Computed values

Co substituting for Si at the coincidence interface of B20 CoSi(001) with TiN(001), antisite in place of Si, 3.3 Å away from the interface plane, areal density one antisite per 0.77 nm², 4:9 cell matching, rotation angle 0°, TiN in-plane strains of -2.4% and -2.4% / r²SCAN (remark: not checked against measurements; an idealized interface, with no sites tried inside the TiN; the host has moments that may be an artifact; the interface was relaxed in a higher electronic state) / energy change on moving the solute from a substitutional site in bulk CoSi to the segregation site -0.60 eV